First-principles data

corundum-type Ga2O3, calcium dopant on a gallium site (Ca_Ga) by r2SCAN → Bader charge on Ca for defect charge state q = +1 1.55 e, Bader charge on Ca for defect charge state q = -1 1.54 e
zinc-blende BP (space group F-43m), calcium dopant on a boron site (Ca_B) by r2SCAN → Bader charge on Ca for defect charge state q = +1 1.23 e, Bader charge on Ca for defect charge state q = 0 1.23 e, Bader charge on Ca for defect charge state q = -1 1.24 e